- tetragonal ordered SrZn2Sn0.25Ge0.25Si1.5 (space group I-42m), at p = 7.5 GPa: DFT-r2SCAN ΔV/V_0 -8.637 %